| Compound | Space group | Functional | ρ(300 K) [μΩ cm] | experiment |
|---|---|---|---|---|
| Ru₂Si | #62 | r2SCAN meta-GGA | 39.0 | - |
| C14 Laves phase MgZn₂ | - | r2SCAN meta-GGA | 12.0 | resistivity = 26.6 μΩ cm (298 K) |
| Ag₂Al₅ | #166 | r2SCAN meta-GGA | 7.1 | - |
| Ca2Pt3Si | R-3m | r2SCAN meta-GGA | 22.0 | - |
| TiP-type HfAs | #194 | r2SCAN meta-GGA | 37.0 | - |
| monoclinic Nb₆C₅ | - | r2SCAN meta-GGA | 35.0 | - |
| Pr₃TiSb₅ | #193 | r2SCAN meta-GGA | 54.0 | - |
| SrPdIn | #62 | r2SCAN meta-GGA | 25.0 | - |
| PdSbSe | P213 | PBEsol + SOC | 39.0 | - |
| Nd₃Ga | #221 | r2SCAN meta-GGA | 130.0 | - |
| Mg3PtAu2 | P4/mmm | PBEsol + SOC | 8.6 | - |
| ErGa₆ | #125 | r2SCAN meta-GGA | 26.0 | - |
| NiRh₄Zn₅ | #123 | r2SCAN meta-GGA | 5.8 | - |
| Ir₂ZnB₂ | #139 | r2SCAN meta-GGA | 11.0 | - |
| Y2RuPd | P4/mmm | r2SCAN meta-GGA | 11.0 | - |
| Tm₂Ni₂Sn | #127 | r2SCAN meta-GGA | 25.0 | - |